Calculated properties

Within DD-r2SCAN, substitutional Os on the Al site (Os_Al) in aluminium nitride (total magnetization (μB): 2 for q = +3, 1 for q = +2) (remark: such barriers missed their lab check, and real ones can be far lower) is found to have a classical hole capture barrier at charge +2 from the configuration coordinate diagram of 0.02 eV and an activation barrier for capture of a hole at charge +2, Marcus model of 0.02 eV.
Within r2SCAN+rVV10, the band of the O-H stretch of hydrogen-bonded OH bonded to two Zr (3 modes per cell) at the reacting site before the step O-H* + SiMe3(NMe2) → O-SiMe3* + HNMe2 on hydroxylated monoclinic ZrO2(001), with 7.5 bridging OH per nm² (1.1 nm² cell) (remark: such values missed their lab check in r2SCAN+rVV10; rough for a hydrogen-bonded group) is found to have an anharmonic wavenumber ν̃_anh (Morse approximation) of 3328 cm⁻¹.
Within ωB97M-V/C-PCM//B3LYP-D4, the aqueous oxidation of the Si-Si bond of Si(SiH3)(OH)2-SiH3 (a cluster model of silicon) by H2O2 (1 further explicit water, etchant at 1 mol/L, multistep oxidation) (remark: this method missed its lab check) is found to have a Gibbs free energy of association of the separated reactants into the reactant complex at 25 °C of 23.4 kJ/mol, a Gibbs energy change at 25 °C on going from the separated reactants to transition state 1 (Si-O formation accompanied by 2 H transfers) of 109.4 kJ/mol, a Gibbs free energy of the intermediate (adduct) relative to the separated reactants at 25 °C of 69.3 kJ/mol, a relative Gibbs energy of TS2 at 25 °C (forming Si-O, breaking Si-Si and O-O, transferring H, separated reactants = 0) of 83.8 kJ/mol and a Gibbs free energy of the product complex relative to the separated reactants at 25 °C of -536.8 kJ/mol.
Within r2SCAN on HSE06 geometries, Sn on Ga's site next to a vacancy of Ga in zinc-blende GaAs in F-43m (charge 0, spin 1, about Cs symmetry, nucleus: Ga with 4 As at 2.44 to 2.47 Å, 2.44 Å from the atom with the most spin) (remark: probably depends on the cell's size; the isotropic part lacks core polarization; in a test radical the isotropic part was over 25% off the all-electron value) is found to have an A_iso(⁶⁹Ga) of -17.4 MHz and a ⁶⁹Ga anisotropic hyperfine parameter b (A∥ = a + 2b) of 1.02 MHz.
An O atom (bonded to 4 In; 2.93 Å from the defect) at an O vacancy holding two H (charge +2; as one H on metal and a hydroxyl; the missing O was bonded to 4 In; nearest metals In at 1.9 Å, In at 2.4 Å, In at 2.5 Å, In at 2.9 Å and Zn at 3.5 Å) in amorphous oxide of In and Zn in the atomic ratio 2:1 was studied in r²SCAN (remark: such values missed their lab check; a learned potential made the glass), where its ¹⁷O quadrupolar coupling constant C_Q equals 2.57 MHz and its EFG asymmetry parameter η equals 0.12.
Within ωB97M-V//r2SCAN+rVV10, the ligand transfer F* + Ga(CH3)3 → CH3* + GaF(CH3)2, which hands CH3 to a top Mg atom (originally bonded to 5 F) on MgF2(110) (1.58 nm² cell) (remark: r2SCAN+rVV10 missed its lab check on barriers; a lower path may exist; no saddle was found; the ligand ends on another atom) is found to have an activation energy from the adsorbed state of 2.64 eV.
Within binary-encounter-Bethe (BEB) theory on G0W0 levels//ωB97X-D3(BJ), gaseous Mo(NtBu)F (name: (tert-butylimido)fluoromolybdenum) (remark: not checked against measurements) is found to have a Maxwellian electron-impact ionization rate coefficient at Te = 2 eV of 6.5e-16 m³/s, a Maxwellian electron-impact ionization rate coefficient at Te = 3 eV of 4.7e-15 m³/s, a Maxwellian electron-impact ionization rate coefficient at Te = 5 eV of 2.8e-14 m³/s and a Maxwellian electron-impact ionization rate coefficient at Te = 10 eV of 1.4e-13 m³/s.
Within optB88-vdW//rev-vdW-DF2, the reaction NiCp(NO)* → Ni(NO)* + (Cp)* on Ni/Si-terminated NiSi(010) (axes b < a < c) (remark: this method puts whole depositions too far uphill) is found to have an energy of reaction with all species adsorbed separately of -0.34 eV.
Within r2SCAN+rVV10, a free-standing Hf0.5Zr0.5O2 slab (parent phase: polar orthorhombic Pca21, orientation: (001), cation layers: 6) (polar c axis, alternate Hf and Zr layers, 1 × 2 in-plane cell, OH⁻/H⁺ passivation (2 of each, OH⁻ on the positive face, H⁺ on the negative face), 2 Sm-for-Hf substitution and 1 O vacancy per 53 Å² cell, dopants in the outermost cation plane at the negative face) (remark: not checked against measurements; includes a lasting rearrangement of the host) is found to have a Sm incorporation energy from bixbyite Sm2O3 with monoclinic HfO2 formed of -0.538 eV per Sm.
The reaction O-H* + O-SiH(NMe2)2* → (O)2SiH(NMe2)* + HNMe2 (later ligand exchange; following O-H* + SiH(NMe2)3 → O-SiH(NMe2)2* + HNMe2; the grafted Si is bonded to one O of the surface) on hydroxylated m-HfO2(001) slab carrying 7.6 bridging OH groups per square nanometre (calculated in a cell of 1.06 square nanometers) was studied in r2SCAN+rVV10 (remark: not checked against measurements), where its energy of reaction including desorption of the gaseous product equals 1.04 eV and its reaction energy to the infinitely separated products, at the most favorable site found equals 0.24 eV.
The complex formed by Sn at a substitutional site and F in an interstitial position (Sn_Ge–F_i) in germanium (at the measured lattice, charge +1, atom: Sn with 1 F at 2.08 Å and 3 Ge at 2.55 to 2.57 Å, part of the defect) was studied in r²SCAN, where its net Bader charge on Sn in the ground state equals 0.67 e.
Within PBEsol on HSE06 geometries, the complex formed by substitutional Al on the B site and a N antisite on the B site (Al_B–N_B) in h-boron nitride (at the measured lattice, charge +1, spin 1/2, about C1 symmetry, nucleus: Al with 4 N at 1.74 to 2.04 Å, part of the defect, 2.75 Å from the atom with the most spin) (remark: the sign means little, as η is near 1) is found to have a ²⁷Al quadrupolar coupling constant of 13.0 MHz.